First-principles data

r²SCAN predicts that v_{Mg}[0] in MgCd2Te3 [Cc] has a ΔM_tot per vacancy of 0.00 μ_B. r2SCAN+U gives a neutral O vacancy in K2Na4Fe2O5 [P42/mnm] a ΔM_tot per vacancy of 0.00 μ_B. r²SCAN gives a neutral N vacancy in ZrTaN [P4/nmm] a ΔM_tot per vacancy of 0.00 μ_B. r²SCAN gives a neutral Zn vacancy in PdZnIn [Cmcm] a ΔM_tot per vacancy of 0.00 μ_B.